VW2Si6(001) surface (Fmmm, orthorhombic), 20.4 Å thick layer | PBE | density of states within about 0.2 eV of the Fermi level 0.464 states/eV per atom
Ti2PBr(11-20) surface (P-6m2, hexagonal), 6.7 Å thick layer | PBE | density of states within about 0.2 eV of the Fermi level 0.872 states/eV per atom
Sn2GePb(11-20) surface (P3m1, trigonal), 9.2 Å thick layer | LDA | density of states within about 0.2 eV of the Fermi level 0.371 states/eV per atom
HfSe(11-20) surface (P-6m2, hexagonal), 3.5 Å thick layer | r²SCAN | density of states within about 0.2 eV of the Fermi level 1.154 states/eV per atom
Ta2NbSi6 (C222, orthorhombic) | RPBE | density of states within about 0.2 eV of the Fermi level 0.367 states/eV per atom
TiSi(100) surface (Cmmm, orthorhombic), 5.4 Å thick layer | PBEsol | density of states within about 0.2 eV of the Fermi level 0.937 states/eV per atom
W5Mo(010) surface (Cmmm, orthorhombic), 6.8 Å thick layer | rSCAN | density of states within about 0.2 eV of the Fermi level 0.846 states/eV per atom
TiMoN2(10-10) surface (P-3m1, trigonal), 9.8 Å thick layer | PBE | density of states within about 0.2 eV of the Fermi level 0.438 states/eV per atom
Ge2P2Te (P-3m1), sheet, 1 layer | rSCAN | density of states within about 0.2 eV of the Fermi level 0.353 states/eV per atom
SnSi2CGe2 (I-4m2), (100) surface, 3.7 Å film | r²SCAN (remark: doubtful) | density of states within about 0.2 eV of the Fermi level 0.100 states/eV per atom
LaSbTe (P4/nmm, tetragonal) | PBE (remark: doubtful) | density of states within about 0.2 eV of the Fermi level 0.170 states/eV per atom
1T-RhTe2 (P-3m1), (10-10) surface, 16.9 Å film | LDA (remark: doubtful) | density of states within about 0.2 eV of the Fermi level 0.440 states/eV per atom
MnP-type NiGe(001) surface, 5.8 Å thick layer | LDA | density of states within about 0.2 eV of the Fermi level 0.517 states/eV per atom
Nb2WCrN2(110) surface (P4mm, tetragonal), 6.5 Å thick layer | PBE (remark: doubtful) | density of states within about 0.2 eV of the Fermi level 0.586 states/eV per atom
Zr2CN (C2/m) | PBE | density of states within about 0.2 eV of the Fermi level 0.264 states/eV per atom
ordered Ta0.5Nb0.5C(110) surface (P4/mmm, tetragonal), 6.6 Å thick layer | r²SCAN (remark: doubtful) | density of states within about 0.2 eV of the Fermi level 0.374 states/eV per atom